First-principles data

r²SCAN+rVV10 run on LaVTeO6 (P-421m) finished: net magnetic moment = 0.00 μB per atom
r2SCAN run on MoN2H2 (I-42d) finished: net magnetic moment = 0.00 μB per atom
r2SCAN run on BaZnS2 (I-42d) finished: net magnetic moment = 0.00 μB per atom
r²SCAN+rVV10 run on rutile tin dioxide (P42/mnm) finished: net magnetic moment = 0.00 μB per atom
PBE run on KSrSb (P4/nmm) finished: net magnetic moment = 0.00 μB per atom
PBE run on Ba2XeO6 (Fm-3m) finished: net magnetic moment = 0.00 μB per atom
r2SCAN run on Ca3SiH2 (Cmcm) finished: net magnetic moment = 0.00 μB per atom
r²SCAN+rVV10 run on alpha-SnO (P4/nmm) finished: net magnetic moment = 0.00 μB per atom
r²SCAN+D4 run on H3SI (R3m) finished: net magnetic moment = 0.00 μB per atom
r2SCAN run on Mn3Os (P4/mmm) finished: net magnetic moment = 0.96 μB per atom
r²SCAN+U run on Mn9O10 (P2) finished: net magnetic moment = 0.00 μB per atom
r2SCAN run on Lu2Cd (P63/mmc) finished: net magnetic moment = 0.00 μB per atom
PBE run on beryllium hydride (I-42d) finished: net magnetic moment = 0.00 μB per atom
r2SCAN run on Ca2LuCu4 (R-3m) finished: net magnetic moment = 0.00 μB per atom
r²SCAN+rVV10 run on half-Heusler LiCdP (F-43m) finished: net magnetic moment = 0.00 μB per atom
r2SCAN run on NbRh2Zn (I4/mmm) finished: net magnetic moment = 0.00 μB per atom